Computed values

hybrid DFT (HSE06) run on monoclinic Mg2GaAl2 (P2/m) finished: theoretical energy gap = 0.00 eV
PBEsol+SOC run on β-CoGa finished: theoretical energy gap = 0.00 eV